## hydrogen interstitial near the interface of nitrided SiO$_2$ on polar 4H-SiC surfaces, 1.9 Å into the amorphous SiO2 from interface 1, the Si face, (0001), of 4H-SiC against nitrided SiO2, bonded to 1 N at charge +1, bonded to 1 Si at charge -1
HISS results
remark: one site in one model; one charge is only metastable; the same calculation in HSE06 missed its lab check
+1/0 CTL referenced to the 4H-SiC VBM: 4.26 eV